Calculated properties

[r²SCAN] Li3Ca3Nd3Mg16Zn4 (space group R3m): volumetric mass density = 2.97 g/cm^3, signed distance to the hull of all other phases (positive above) = 55 meV/atom, electronic density of states at the Fermi level N(EF) = 0.53 per eV per atom
[r2SCAN+rVV10] PrC12Br2 (space group #12): volumetric mass density = 3.47 g/cm^3, signed distance to the hull of all other phases (positive above) = 50 meV/atom, electronic density of states at the Fermi level N(EF) = 0.15 per eV per atom
[GGA-PBEsol] La12Ru36Si23C (space group #187): volumetric mass density = 8.50 g/cm^3, signed distance to the hull of all other phases (positive above) = 104 meV/atom, electronic density of states at the Fermi level N(EF) = 0.81 per eV per atom
[r²SCAN] Co7Al (space group #225): volumetric mass density = 8.21 g/cm^3, signed distance to the hull of all other phases (positive above) = 69 meV/atom, cohesive energy Ec = 4.65 eV atom⁻¹, electronic density of states at the Fermi level N(EF) = 0.72 per eV per atom